Calculated properties

VW7 (P4/mmm) by the bands' velocities (r²SCAN, with PBEsol's spin-orbit correction) => Drude plasma frequency calculated with r2SCAN 5.81 eV
CuHg2BS4 (I-4) by HSE => formation energy per atom -0.3 eV/atom